DFT results

According to v2-sregTM, an isolated sheet of Mo2SeTe3 (space group Cm) (3L) (remark: doubtful) has an ionisation energy of 5.3 eV. At the HSE06+D3(BJ) level, an isolated sheet of Th2S2SeH2 (space group R-3m) (2L) shows an ionisation energy of 7.8 eV. According to r2SCAN+D3(BJ), an isolated sheet of PbZnTe2 (space group R3m) (2L) (remark: doubtful) has an ionisation energy of 5.5 eV. According to r2SCAN+D3(BJ)+SOC, an isolated sheet of RhSbS3 (space group P2_1/m) (2L) has an ionisation energy of 5.1 eV. At the SOGGA level, the CaBi2O4 (010) surface (space group Fdd2) (11.9-Å-thick slab) shows an ionisation energy of 4.0 eV. According to r²SCAN, the In3PSb2 (010) surface (space group Cm) (20.1-Å-thick slab) has an ionisation energy of 4.7 eV. At the r²SCAN level, the TaNbO5 (010) surface (space group P2_1/m) (9.6-Å-thick slab) shows an ionisation energy of 6.5 eV. At the MS0 level, the (010) facet of RbSnCl3 (rubidium trichlorostannate) (space group Amm2) (7.6-Å-thick slab) (remark: doubtful: the cells may differ in a second way, such as a distortion that only some of them made, so their differences needn't come from the stated change) shows an ionisation energy of 5.8 eV. According to HSE06, the (101) facet of CdO (cadmium monoxide) (space group I4/mcm) (8.0-Å-thick slab) has an ionisation energy of 6.0 eV. At the PBEsol level, the KPdH (100) surface (space group Cmcm) (5.4-Å-thick slab) shows an ionisation energy of 2.7 eV. According to r2SCAN+D3(BJ), the P_N defect in a sheet of HfNAt (1 of 8 replaced) (remark: doubtful) has an ionisation energy of 5.2 eV. At the HSE06 level, the tetragonal calcium dichloride (101) surface (13.9-Å-thick slab) shows an ionisation energy of 8.2 eV. At the PBEsol level, the Cs4RhO4 (100) surface (space group I4/m) (17.2-Å-thick slab) (remark: not the ground state) shows an ionisation energy of 1.8 eV. According to optPBE-vdW, the monoclinic zirconium oxide (110) surface (space group P2_1/c) (3.6-Å-thick slab) has an ionisation energy of 6.7 eV. At the PBEsol level, the Cd2HgS2Te (100) surface (space group I-4m2) (8.6-Å-thick slab) shows an ionisation energy of 5.3 eV. At the LDA level, the In5N2PAs2 (11-20) surface (space group R3m) (7.9-Å-thick slab) shows an ionisation energy of 5.3 eV. According to PBEsol, the (010) facet of Tl2Te3 (dithallium tritelluride) (space group C2/c) (9.7-Å-thick slab) has an ionisation energy of 4.6 eV. According to PBEsol, an isolated sheet of Zr3S2Se4 has an ionisation energy of 5.7 eV. At the PBEsol level, a (110) surface slab of TiRhAs (~8 Å thick, indexed on the ordered crystal's axes) shows an ionisation energy of 4.2 eV. At the HSE06 level, the Se_S^× defect (site 4 of 5) in a sheet of Sn4GeS5Se5 (30-atom simulation cell) (remark: doubtful) shows an ionisation energy of 6.8 eV. At the r2SCAN+D4 level, the Cd3SSeTe (010) surface (space group Cc) (7.5-Å-thick slab) shows an ionisation energy of 5.8 eV. At the HSE06 level, the Al5P2AsSb2 (11-20) surface (space group R3m) (8.2-Å-thick slab) shows an ionisation energy of 5.5 eV. According to AM05, the (010) surface of BaAgF5 (space group P-1) (13.5 Å film) has an ionisation energy of 7.5 eV. At the r²SCAN level, the (001) facet of KTaO3 (potassium tantalum oxide) (space group C2/c) (10.5-Å-thick slab) shows an ionisation energy of 6.4 eV.